SCAN+rVV10 gives a neutral vacant Si site (site 5 of 6) in monoclinic SnSi6 (C2/m) (42-atom supercell) a calculated gap between filled and empty levels of 0.000 eV.
r²SCAN predicts that a substitutional S impurity at the Ge site in B20 RuGe (P2_13) (1-in-16 replacement) has a calculated gap between filled and empty levels of 0.000 eV.